DFT results

DFT-r2SCAN run on Gd₂NH₃ (Pn3̄m) finished: net spin moment = 0.00 μ_B/atom
r²SCAN+rVV10 run on Cs2InGaF6 (R-3m) finished: net spin moment = 0.00 μ_B/atom
DFT-r2SCAN run on Sr₁₆Bi₇PdPtSc₇O₄₈ (P1̄) finished: net spin moment = 0.00 μ_B/atom
DFT-r2SCAN run on Ba₂ZnPoO₆ (Fm3̄m) finished: net spin moment = 0.00 μ_B/atom
DFT-r2SCAN run on Sc₃N₂S (P6₃/mmc) finished: net spin moment = 0.00 μ_B/atom
r²SCAN+rVV10 run on Cs₃CuSi₂Te₂S₄ (C2/c) finished: net spin moment = 0.00 μ_B/atom
DFT-r2SCAN run on Ni₅CuP₄ (I4̄m2) finished: net spin moment = 0.00 μ_B/atom
r²SCAN+rVV10 run on GeNbSe (P4/nmm) finished: net spin moment = 0.00 μ_B/atom
DFT-r2SCAN run on KBaCu4S4 (Cmmm) finished: net spin moment = 0.00 μ_B/atom
DFT-r2SCAN run on Sr₃WO₆ (Cc) finished: net spin moment = 0.00 μ_B/atom
r²SCAN+rVV10 run on Ag4W9S18I4 (C2) finished: net spin moment = 0.00 μ_B/atom
r²SCAN+rVV10 run on Se5S (C2) finished: net spin moment = 0.00 μ_B/atom
DFT-HSE06 run on K2CuCrF6 (Fm-3m) (remark: the magnetic order is undecided) finished: net spin moment = 0.00 μ_B/atom
DFT-r2SCAN run on Ag8Ir8O27 (Pm) finished: net spin moment = 0.00 μ_B/atom
r²SCAN+rVV10 run on Pr₃IrTe₄ (Cc) (remark: 4f moments left out) finished: net spin moment = 0.00 μ_B/atom
DFT-r2SCAN run on Sr(HF₂)₂ (Fddd) finished: net spin moment = 0.00 μ_B/atom